Simulation summary

* copper (space group Fm-3m), interstitial boron (B_i) diffusion, rate-limiting transition state for 3D diffusion, B adjacent to 6 Cu: r²SCAN closest B-Cu contact 1.82 Å, distance from B to the nearest ideal Cu lattice site 1.27 Å, B jump distance 2.53 Å